Computed values

crystal, symmetry, system, method, result
nickel diselenide (NiSe2), -, "neutral selenium-on-nickel antisite defect (Se_Ni) in a sheet, 36 atoms per supercell", r²SCAN+SOC, calculated electronic gap between occupied and empty levels 0.176 eV
Si4GeSn3, Amm2, "neutral germanium monovacancy (V_Ge), 32 atoms per supercell", PBEsol, calculated electronic gap between occupied and empty levels 0.000 eV
PdSe2, Pbca, "Mn substituting for Pd, 1 in 8", rev-vdW-DF2, calculated electronic gap between occupied and empty levels 0.000 eV
Hf2ZrS4Se2, P3m1, "bromine dopant on a selenium site (Br_Se) (next to 3 Hf), 1 of 8 replaced", DD-r²SCANH, calculated electronic gap between occupied and empty levels 0.000 eV
Zn3Ta2O8, C2/c, "Au substituting for Zn (site 2 of 2), 1 in 6", r2SCAN, calculated electronic gap between occupied and empty levels 0.650 eV
CaOF, C2/m, "N substituting for O, 12.5% N", r2SCAN, calculated electronic gap between occupied and empty levels 1.266 eV
γ-magnesium orthosilicate, -, "iridium dopant on a magnesium site (Ir_Mg), 1 of 8 replaced", HSE06, calculated electronic gap between occupied and empty levels 1.325 eV; net spin magnetisation per cell 1 μ_B; largest atomic spin magnetic moment 0.685 μ_B
Ga8BiSe7, C2/m, close pair, r²SCAN0, calculated electronic gap between occupied and empty levels 1.232 eV